Simulation summary

We ran PBEsol on a (010)-oriented HfCu2Tl2Se4 surface in #12 (5.8 Å film) and found that its computed direct band gap is 0.537 eV.
We ran HSE12 on a (111)-oriented Cu3Au-type Pt3Zr surface (4.6 Å film) and found that its density of states within about 0.2 eV of the Fermi energy is 0.583 states/eV per atom.
When a neutral Al-on-Au antisite (4-fold site) in LaAu4ZnAl2 in R-3m (32-atom cell, from the pure elements) is calculated with PET-MAD-S 1.6 (machine-learned potential), the defect formation enthalpy ΔHf is 0.82 eV.
We ran MACE-MPA-0 (machine-learned potential) on a (010)-oriented Hf2YCa3As6 surface in #12 (11.9 Å film) and found that its surface energy γ is 0.95 J/m^2.
When neutral Mg(Al) in AlInMg in #107 (27-atom cell) is calculated with LDA, the density of states within about 0.4 eV of the Fermi energy is 0.426 states/eV per atom.
We ran PBEsol on neutral Co(Ge) in Ga3Co3Ge in #166 (28-atom cell) and found that its density of states within about 0.4 eV of the Fermi energy is 0.707 states/eV per atom, its spin polarisation near the Fermi level is -19.02 %, its total spin moment ms of the cell is 5.157 μB and its max. atomic spin moment ms is 1.284 μB.
When a (10-10)-oriented Tl3OAt surface in #194 (12.4 Å film) is calculated with r2SCAN+D4, the valence band maximum below the vacuum level is 5.18 eV.
When Sn(In) (site 2 of 2) in ordered In0.5Ga0.5Sb in #21 (1 in 9) is calculated with SOGGA (remark: doubtful: the cells may differ in a second way, such as a distortion that only some of them made, so their differences needn't come from the stated change), the density of states within about 0.4 eV of the Fermi energy is 0.444 states/eV per atom.